DFT results

GaF3 (01-12) facet at its site of sixfold coordination, reaction Ga* + F* + Si(CH3)3(OCH3)(g) → Ga(OCH3)* + SiF(CH3)3(g) at a top Ga atom (originally bonded to 6 F), in-plane supercell area: 2.01 nm2 | HSE06-D3(BJ)//r2SCAN+rVV10 (remark: not checked against measurements; a state may be metastable) | reaction energy of ligand uptake -0.74 eV
(100) HfF4 with one additional HfF4 unit, reaction HfH3* + F* + H2(g) → HfH4* + HF(g) at the added Hf atom (originally bonded to 6 F), in-plane supercell area: 1.52 nm2 | ωB97M-V//r2SCAN+rVV10 (remark: not checked against measurements) | reaction energy of ligand uptake 1.46 eV